Calculated properties

We ran B3LYP-D4/C-PCM on the second transition state in the aqueous cleavage of the Si-N bond of Si(NHSiH3)(OH)2-NHSiH3 (a cluster model of silicon nitride) by two HF (3 further explicit waters, etchant at 1 mol/L, its parts already together, associative path; at this point: Si-N breaks) and found that its distance between the central Si and the leaving N is 2.639 Å and its absolute value of the imaginary frequency is 132 cm-1.

We ran B3LYP-D4/C-PCM on the third transition state in the aqueous cleavage of the Si-N bond of SiF2-NH in the ring SiF2NH(SiH2NH) (a cluster model of silicon nitride) by HF (3 further explicit waters, etchant at 1 mol/L, associative path; at this point: Si-N breaks) and found that its distance between the central Si and the leaving N is 2.512 Å and its absolute value of the imaginary frequency is 169 cm-1.

We ran B3LYP-D4/C-PCM on the first intermediate in the aqueous cleavage of the Si-N bond of Si(SiH3)2(NH2)-NHSiH3 (a cluster model of silicon-rich nitride) by F⁻ (3 further explicit waters, etchant at 1 mol/L, associative path; at this point: adduct) and found that its distance between the central Si and the leaving N is 1.778 Å, its internuclear separation R(Si–F) of the new bond is 1.831 Å and its bond angle between the newly attached and departing groups is 86 °.

We ran B3LYP-D4/C-PCM on the second transition state in the aqueous cleavage of the Si-N bond of Si(CH<sub>3</sub>)(OH)<sub>2</sub>-NHSiH<sub>3</sub> (a cluster model of SiCN) by OH⁻ with N(CH<sub>3</sub>)<sub>4</sub>⁺ (3 further explicit waters, etchant at 1 mol/L, its parts already together, associative path; at this point: Si-N breaks and H transfer) and found that its distance between the central Si and the leaving N is 1.977 Å and its absolute value of the imaginary frequency is 1087 cm-1.

We ran B3LYP-D4/C-PCM on the fifth transition state in the aqueous cleavage of the Si-N bond of Si(NH2)3-N(CH3)SiH3 (a cluster model of SiCN) by water (3 further explicit waters, in pure water, associative path; at this point: Si-N breaks) and found that its distance between the central Si and the leaving N is 2.582 Å and its absolute value of the imaginary frequency is 95 cm-1.

We ran ωB97X-D3(BJ) on the transition state of the gas-phase ligand exchange SiH(N(CH3)2)3 + GeH4 → SiH2(N(CH3)2)2 + GeH3N(CH3)2 (singlet path) and found that its interatomic distance R(Si-N) of the cleaving bond is 1.86 Å, its MBO of the breaking Si–N bond is 0.76, its interatomic distance R(Ge-H) of the cleaving bond is 1.72 Å, its MBO of the breaking Ge–H bond is 0.50, its bond-forming Si···H distance is 1.76 Å and its Mayer bond order of the forming Si-H bond is 0.36.

We ran B3LYP-D4/C-PCM on TS1 of aqueous Si-N scission by HF<sub>2</sub>⁻ (silicon nitride modeled as the cluster Si(NH<sub>2</sub>)<sub>2</sub>(OH)-NHSiH<sub>3</sub>) (2 further explicit waters, etchant at 1 mol/L, associative path; at this point: Si-F forms) and found that its distance between the central Si and the leaving N is 1.705 Å, its absolute value of the imaginary frequency is 139 cm-1, its d(Si–F) of the forming bond is 2.264 Å and its angle between the forming bond and the leaving-group bond is 77 °.

We ran B3LYP-D4/C-PCM on the third intermediate in breaking the Si-N bond of the silicon nitride model cluster Si(NHSiH<sub>3</sub>)<sub>2</sub>(NH<sub>2</sub>)-NH<sub>2</sub> with H<sub>2</sub>PO<sub>4</sub>⁻ ions in water (3 further explicit waters, etchant at 1 mol/L, associative path; at this point: adduct) and found that its distance between the central Si and the leaving N is 1.973 Å, its internuclear separation R(Si–O) of the new bond is 1.667 Å and its bond angle between the newly attached and departing groups is 88 °.

When the transition state of the gas-phase reaction Si(CH3)3(NHSi(CH3)3) + Si(NH2)(OSiH3)3 → Si(CH3)3(NH2) + Si(CH3)3(NHSi(OSiH3)3) (singlet path; second reactant: a molecular model of an amino group on oxide; surface modeled: silicon oxynitride) is calculated with ωB97X-D3(BJ), the Si-N distance (shorter breaking bond) is 1.90 Å, the Si-N Mayer bond order (shorter breaking bond) is 0.90, the Si-N distance (longer breaking bond) is 2.03 Å, the Si-N Mayer bond order (longer breaking bond) is 0.60, the silicon–nitrogen distance in the shorter forming bond is 1.83 Å and the Mayer bond order of the shorter Si-N bond being formed is 0.83.

When the fourth transition state in the aqueous cleavage of the Si-N bond of Si(OH)F2-NHSiH3 (a cluster model of silicon nitride) by HO2⁻ (keeping its O-O bond) (3 further explicit waters, etchant at 1 mol/L, associative path; at this point: Si-N breaks) is calculated with B3LYP-D4/C-PCM, the distance between the central Si and the leaving N is 2.325 Å and the absolute value of the imaginary frequency is 184 cm-1.